Computed values

| Compound | Case | Method | Bader charge of N (ground state) [e] | Bader charge of N (with the core hole, counting its charge) [e] | Adsorbate's gain of Bader electrons with the core hole (which overstates the charge transfer) |
|---|---|---|---|---|---|
| clean m-HfO2(-111) | N atom (bonded to 2 C and Zr, and to Hf of the surface; N-C 1.46 to 1.48 Å, N-Zr 2.37 Å, N-surface Hf 2.37 Å) of intact adsorbed ZrCp(NMe2)3, at a coverage of 0.76/nm² | r2SCAN on r2SCAN+rVV10 geometries | -1.28 | -1.21 | 0.21 |